Computed values

CsAgZrTe3 [Cmc21] by HSE06 hybrid DFT -> calculated smallest valence-to-conduction band separation at the same k-point 0.79 eV
AlCdSbTe [Cc] by HSEsol -> optical permittivity ε_opt 8.83, lowest optical phonon frequency at Γ 42 cm^-1, highest zone-centre vibrational frequency including the LO shift 349 cm^-1